Simulation summary

Within HSE06 (relaxed in HSE06), H at an interstitial site in low-density amorphous InGaZnO4, ρ = 5.53 g cm⁻³ (168-atom supercell, sample 5, E_F at the CBM, referenced to ½H2) (remark: a learned potential made the glass; not checked against measurements; includes a lasting rearrangement of the glass) is found to have a lowest formation energy over all sites for a hydroxyl next to two trapped electrons at charge -1 of -0.52 eV.